Simulation summary

Rh4Ir5(001) slab (Immm, orthorhombic), 5.7 Å thick layer by hybrid DFT (HSE06) → calculated energy gap 0.00 eV